When quaternary Heusler CoFeCrGe (110) [F-43m] (4.0 Å slab) is calculated with r²SCAN, the magnetic moment is 1.29 μB per atom.
When SnPt$_{2}$LaP (110) [P4/nmm] (6.7 Å slab) is calculated with GGA-PBEsol, the surface energy is 1.12 J/m².
We ran r²SCAN on IrCr [Pmma] and found that its volume is 12.8 Å³ per atom.
When In$_{3}$Ni (100) [P4$_{2}$/mnm] (13.5 Å slab) is calculated with GGA-PBEsol, the mean distance to the nearest neighbour is 2.605 Å, the distance between the film's outermost nuclei is 12.11 Å and the shortest distance between two atoms is 2.478 Å.
We ran SG4 on a neutral missing Y atom (VY) in PtRhYSi$_{2}$ [P4/nmm] (periodic cell with 40 atoms) and found that its density of states within about 0.4 eV of the Fermi level is 0.353 states/eV per atom.
When AlCo$_{2}$Ti$_{2}$ [P4/mbm] is calculated with MACE-MPA-0 (machine-learned potential), the elastic constant C44 is 58.41 GPa, the Poisson's ratio (Hill average) is 0.347, the longitudinal speed of sound in a polycrystal is 6.086 km/s, the transverse speed of sound in a polycrystal is 2.946 km/s and the elastic Debye temperature is 412.7 K.
When Zn$_{2}$AgLa (110) [Fm-3m] (7.2 Å slab) is calculated with TM, the density of states within about 0.2 eV of the Fermi level is 0.871 states/eV per atom.
We ran r2SCAN+rVV10 on Cl substituting for O (ClO) (site 3 of 3) in CrLa$_{2}$O$_{6}$ [C2/c] (site fraction 1/24) and found that its substitution energy is 1.69 eV.
We ran HSE on Au substituting for Y (AuY) in rock-salt yttrium nitride (site fraction 1/16) (remark: doubtful: it includes the strain energy of another functional's geometry) and found that its substitution energy is 8.08 eV.
When AgYS$_{2}$ (11-20) [P3m1] (4.0 Å slab) is calculated with GGA-PBEsol, the surface energy is 0.55 J/m².
We ran AM05 on Ru$_{5}$TaTi$_{4}$ (110) [P4/mmm] (6.5 Å slab) (remark: doubtful) and found that its density of states within about 0.2 eV of the Fermi level is 0.766 states/eV per atom.
When W substituting for Sc (WSc) in Zn$_{2}$Ag$_{3}$Sc [P6$_{3}$/mmc] (site fraction 1/6) is calculated with r²SCAN, the density of states within about 0.4 eV of the Fermi level is 0.472 states/eV per atom.